According to MACE-MPA-0 (machine-learned potential), a neutral Ti vacancy (site 2 of 2) in Ti₆NbMoC₄ (R3m, rhombohedral) (24-atom cell, from the pure elements) has a defect formation energy of 4.1 eV.

At the r2SCAN+rVV10 level, Pd substituting for Rh in LaRhSn2 (R-3m) (1 in 8) shows a substitution energy of -0.2 eV.